First-principles data

At the PBEsol+D3(BJ) level, Ga2InBNP3 (P1, No. 1) (remark: doubtful: it includes the strain energy of another functional's geometry) shows an energy of mixing ΔE_mix (reference states: Ga3BNP3 and In3BNP3, both in space group Cm) of 26.86 meV/atom.